Simulation summary

Li4SrAs2 (R-3m) was studied in MACE-MPA-0 (machine-learned potential), where its formation energy per atom equals -0.85 eV atom⁻¹.

Within r²SCAN, orthorhombic TiTe2 (titanium telluride) (Pbcn) is found to have a formation energy per atom of -0.73 eV atom⁻¹. In the lab, TiTe2 (P-3m1) shows a formation enthalpy of -50.9 kcal/mol, or -0.736 eV/atom.

cubic AuInGe (gold indium germanide) (F-43m) was studied in LDA, where its formation energy per atom equals 0.07 eV atom⁻¹.

Within SCAN, KTlHfF6 (P312) is found to have a formation energy per atom of -3.40 eV atom⁻¹.

Within MACE-MPA-0 (machine-learned potential), triclinic Cd3Hg3S2Se4 (P1) is found to have a formation energy per atom of -0.41 eV atom⁻¹.

Within r²SCAN+D3(BJ)-ATM+SOC, trigonal Rh3Zn2Sb (rhodium zinc antimonide) (P-3m1) is found to have a formation energy per atom of -0.48 eV atom⁻¹.

orthorhombic Mg5Se3Te2 (Imm2) was studied in PET-OMAD-S (machine-learned potential), where its formation energy per atom equals -1.05 eV atom⁻¹.

Within GGA-PBEsol, hexagonal Lu4C2SSe (P-6m2) is found to have a formation energy per atom of -1.29 eV atom⁻¹.

Within PBEsol+D3(BJ), CuAg (I41/amd) is found to have a formation energy per atom of 0.12 eV atom⁻¹.

Within PET-OMAD-S (machine-learned potential), tetragonal BaMg2PtSi (barium magnesium platinum silicide) (I4mm) is found to have a formation energy per atom of -0.54 eV atom⁻¹.

Within rVV10, monoclinic PtPdTe4 (platinum palladium telluride) (P2_1/c) is found to have a formation energy per atom of -0.24 eV atom⁻¹.

monoclinic SbGa3Se4TeS (Cm) was studied in vdW-DF-C09 (remark: doubtful: it includes the strain energy of another functional's geometry), where its formation energy per atom equals -0.39 eV atom⁻¹.

Within TM, HfCdNAs (R-3m) (remark: doubtful: it includes the strain energy of another functional's geometry) is found to have a formation energy per atom of -0.77 eV atom⁻¹.

SnZnSe2 (R3m) was studied in rev-vdW-DF2, where its formation energy per atom equals -0.45 eV atom⁻¹.

triclinic Pb3PO4F3 (P1) was studied in LDA (remark: doubtful: it includes the strain energy of another functional's geometry), where its formation energy per atom equals -2.21 eV atom⁻¹.

hexagonal CuYIn intermetallic (P6_3/mmc) was studied in r²SCAN, where its formation energy per atom equals -0.46 eV atom⁻¹.